Simulation summary

nickel indium aluminum telluride (Ni12In2AlTe2) (I4mm, No. 107) by r2SCAN -> mass per unit volume 8.78 g/cm^3, decomposition energy (negative if stable) 56 meV atom⁻¹, atomization energy per atom 4.21 eV/atom, density of states at the Fermi level 0.56 per eV per atom
intermetallic Ti2TaMnCo4 (P4/mmm, No. 123) by r2SCAN -> mass per unit volume 8.85 g/cm^3, decomposition energy (negative if stable) 24 meV atom⁻¹, atomization energy per atom 5.24 eV/atom, density of states at the Fermi level 0.49 per eV per atom
Ge2NbN4 (P6_3/mmc, No. 194) by r2SCAN -> mass per unit volume 5.91 g/cm^3, atomization energy per atom 5.23 eV/atom, density of states at the Fermi level 0.202 per eV per atom
zirconium tin nitride (Zr5Sn2N4) (P-3m1, No. 164) by r2SCAN -> mass per unit volume 7.19 g/cm^3, decomposition energy (negative if stable) 122 meV atom⁻¹, atomization energy per atom 6.34 eV/atom, density of states at the Fermi level 0.51 per eV per atom
Aurivillius-phase SrBi2Ta2O9 (Cmc2_1, No. 36) by r2SCAN -> mass per unit volume 8.66 g/cm^3, decomposition energy (negative if stable) -19 meV atom⁻¹, atomization energy per atom 6.02 eV/atom [measured: density = 8.785 g/cm³ (orthorhombic layered perovskite, theoretical density from lattice constants)]
Nb9O21(AsO4) (I-4) by r2SCAN -> mass per unit volume 4.59 g/cm^3, decomposition energy (negative if stable) -12 meV atom⁻¹, atomization energy per atom 6.51 eV/atom
Si2(CN2)N2 (Aea2, No. 41) by r2SCAN+rVV10 -> mass per unit volume 2.25 g/cm^3, decomposition energy (negative if stable) 101 meV atom⁻¹, atomization energy per atom 6.02 eV/atom
tantalum vanadium nickel silicide (Ta3V3Ni16Si7) (Fmm2, No. 42) by r2SCAN -> mass per unit volume 8.98 g/cm^3, decomposition energy (negative if stable) -5 meV atom⁻¹, atomization energy per atom 5.55 eV/atom, density of states at the Fermi level 0.47 per eV per atom